Simulation summary

Compound & Symmetry & Theory & Result \\
\hline
InAlS$_{2}$ & C2/c & PET-OMat-S (machine-learned potential) & isotropic shear modulus μ (Hill approximation) 6.66 GPa; Young's modulus E in the Hill approximation 17.40 GPa; isotropic Poisson ratio (VRH) 0.307; v$_{L}$ (polycrystal) 2.708 km/s; v$_{t}$ (polycrystal) 1.429 km/s; elastic-constant Debye temperature T$_{D}$ 160.1 K \\
SnGeO4 & Cmmm & DFT-r2SCAN & isotropic shear modulus μ (Hill approximation) 118.9 GPa; Young's modulus E in the Hill approximation 304.3 GPa; isotropic Poisson ratio (VRH) 0.280; v$_{L}$ (polycrystal) 7.679 km/s; v$_{t}$ (polycrystal) 4.246 km/s \\